Calculated properties

r²SCAN run on tetragonal (P42/nmc) ZrO2 with La on 6.25% of the cation sites and Ta on 6.25% of the cation sites, clamped to the polar phase's (001) plane at -2% biaxial strain, in its own lowest orientation, one quasi-random Zr28La2Ta2O64 cell (remark: not checked against measurements) finished: longest pseudocubic lattice constant = 5.272 angstrom
r²SCAN run on beta-Ga2O3 (space group C2/m), W on Ga's site, octahedral Ga site, charge +2, 1 unpaired electron finished: distance from W to each of its 5th through 6th closest O neighbors = 2.08 angstrom, bond-stretching force constant k between W and its 5th through 6th closest O atoms = 5.3 eV/Å²
r2SCAN-D4/SMD//B3LYP-D4 with no outer waters run on aqueous conversion of [Hf(C5H9NO2)(OH)4(H2O)] (octahedral, singlet, ligand bound by 1 carboxyl O, protonated at amine N) to [Hf(C5H8NO2)(OH)3(H2O)2] (pentagonal bipyramidal, singlet, ligand bound by 1 amine N and 1 carboxyl O), balanced by liquid water; ligand, in any protonation state: L-prolinate (remark: not checked against measurements) finished: standard Gibbs free energy change at 25 °C = 21.0 kJ/mol
ωB97M-V/SMD//B3LYP-D4 with no outer waters run on [Ti(H₃SiO₄)(H₂O)₅]²⁺(aq), octahedral, doublet, ligand bound by 1 O, protonated at O ×3; ligand, in any protonation state: silicate finished: partial charge on Ti from IAO population analysis = 1.44 e, intrinsic atomic orbital (IAO) charge of the H₃SiO₄ ligand = -0.39 e, average net charge per water ligand from IAO population analysis = 0.19 e, IAO partial charge of the most positively charged hydrogen atom = 0.446 e, atomic spin population of titanium = 1.00
rev-vdW-DF2 run on surface-bound CH₃CCH₂ on aluminum-terminated NiAl(100) (remark: this method missed its lab check) finished: formation energy with CH₄(g) and H₂(g) as reference states = 1.78 eV
r2SCAN ΔSCF on r2SCAN+rVV10 geometries run on clean Mo(110) surface, C atom (bonded to 3 H and O; one of 3 alike) of intact adsorbed SiPh(OMe)3, at a coverage of 0.65/nm² (remark: not checked against measurements) finished: core-level C 1s binding-energy shift (relative to C bonded to 3 H and O in gaseous SiPh(OMe)3, after adding the adsorbate-free surface's work function) = -0.77 eV, initial-state part of the C 1s shift (relative to C bonded to 3 H and O in gaseous SiPh(OMe)3, after adding the adsorbate-free surface's work function) = 1.64 eV, final-state (screening) part of the C 1s shift (relative to C bonded to 3 H and O in gaseous SiPh(OMe)3, after adding the adsorbate-free surface's work function) = -2.41 eV
PBEsol on r2SCAN+rVV10 geometries run on a shorted capacitor of polar (Pca21) Hf0.5Zr0.5O2 (001) between RuAl(110) electrodes, 8 cation planes thick, ordered alloy, CsCl-type RuAl strained to fit the film, abrupt single-domain model, polarization counted from cubic fluorite, with 1/2 O removed and 1/2 N added for each outermost cation at its top interface (remark: not checked against measurements; such voltages were far off in lab checks, mostly with the wrong sign) finished: built-in voltage Vbi (top minus bottom electron barrier, D = 0) = 0.01 V
r2SCAN+rVV10 run on silicon-rich a-SiN:H ([H] = 13 at.%, cell composition Si₅₂N₅₆H₁₆), reaction Si-Si + NH3 → Si-NH2 + H-Si of one molecule with one Si-Si bond, at one 2.37 Å bond picked as typical, with the attacked Si bonded to 2 N and 2 Si, and the leaving Si to 1 H, 2 N and 1 Si at angles of 100°, 114° and 119° to the bond (remark: not checked against measurements; the glass is a bond-switching model) finished: initial-state energy (molecule next to the bond) referenced to the free gas and the bare glass = -0.60 eV
HSE06-D3(BJ)//r2SCAN+rVV10 with a ωB97M-V cluster correction run on F-terminated Si(110) (one F per surface Si atom), etch step F2(g) → F (on the site's own Si and its neighbour Si) + F (on the site's own Si), with the surface's Si-Si parted (the first reaction of F2 near the Si-Si back bond of (*Si)(*SiF)SiF2; once the site has reacted with 1 F2), 1.25 nm² slab model (remark: not checked against measurements) finished: reactant adsorption energy (negative if bound) = -0.10 eV, relative energy of the product (separated reactants = 0) = -7.34 eV
r2SCAN ΔSCF on r2SCAN+rVV10 geometries run on bare monoclinic ZrO2(-111), C atom (bonded to H, 2 C and Zr; one of 5 alike) of intact adsorbed ZrCp(NMe2)3, coverage 0.75 per nm² (remark: not checked against measurements) finished: C 1s core-level shift (CLS) vs. C bonded to H, 2 C and Zr in gas-phase ZrCp(NMe2)3 = 0.27 eV, initial-state part of the C 1s shift (relative to C bonded to H, 2 C and Zr in gaseous ZrCp(NMe2)3) = 1.21 eV, final-state (screening) part of the C 1s shift (relative to C bonded to H, 2 C and Zr in gaseous ZrCp(NMe2)3) = -0.94 eV
HSE06 on r2SCAN geometries run on GaP (space group F-43m), interstitial Ni at the Ga core of the 30° Shockley partial, Burgers vector 1/6⟨112⟩, line along ⟨110⟩, glide plane (111), core structure: glide set, with its core atoms paired along the line, one defect per 15.4 Å of line (remark: not checked against measurements) finished: ground-state charge of the core-segregated defect with EF at the middle of the band gap = 0.00 e, most stable charge state in the bulk with the Fermi level at mid-gap = 0.00 e, core-site defect level (+2/0) above bulk Ev = 0.75 eV, +1/0 charge-state transition energy in the bulk crystal, away from the dislocation, referenced to the bulk valence band edge = 0.70 eV
r²SCAN run on hexagonal Hf (space group P6₃/mmc, no. 194), Bi diffusion by exchange with a vacancy, occupying the Hf lattice site, associated with a missing Hf atom (remark: not checked against measurements) finished: in-plane migration barrier, (001) plane = 0.99 eV, upper bound on the migration barrier for three-dimensional diffusion = 1.16 eV, highest transition-state energy among the impurity hops, referenced to the ground-state impurity–vacancy complex = 0.99 eV, impurity–vacancy binding energy (positive if attractive) = 0.40 eV
HSE06 on r2SCAN geometries run on non-crystalline In–Ga–Zn oxide with [In]:[Ga]:[Zn] = 4:1:1, Ga atom (bonded to 4 O at 1.82 to 1.87 Å) (the highest in coupling of 3 such), pristine, quenched model 5 (remark: such values missed their lab check; a learned potential made the glass; the sign means little, as η is near 1) finished: C_Q(⁷¹Ga) = 11.5 MHz
HSE run on zircon-type ZrSiO₄, F-vacancy pair (F_O–Va_O), charge 0, spin 1/2, about Cs symmetry, nucleus: Zr with 6 O at 2.11 to 2.27 Å and 1 F at 2.28 Å, 3.07 Å from the atom with the most spin (remark: hardly checked against measurements for such a metal; this charge is never the stable one; much of the isotropic part may be the PAW potential's error; the isotropic part is numerically unsure by about 3 MHz; the orbital term is left out, and may be large; the isotropic part lacks core polarization) finished: a_iso(⁹¹Zr) = -49.8 MHz
rev-vdW-DF2 run on the reaction HfCpCl3* + H* → HfCl3* + CpH* on Hf/N-terminated HfN(100) (remark: this method missed its lab check; the saddle is only one stage's, and another may be higher; DFT didn't follow the whole path) finished: transition-state energy relative to the separately adsorbed reactants = 1.54 eV
LDA on r2SCAN+rVV10 geometries run on isolated slab with 6 metal-atom layers built from bulk ferroelectric Pca21 Hf₀.₅Zr₀.₅O₂ in the (001) orientation, P along c, Hf/Zr alternating planes, 1×2, +P face capped with 2 OH⁻ and −P face with 2 H⁺, 1×Be_Hf and 1×V_O per 53 Å² cell, dopants in the centre layers (remark: not checked against measurements; the doped film is only metastable; includes a rearrangement of a face) finished: E_sol(Be) per Be, wurtzite BeO absorbed, monoclinic HfO₂ expelled = 2.166 eV per Be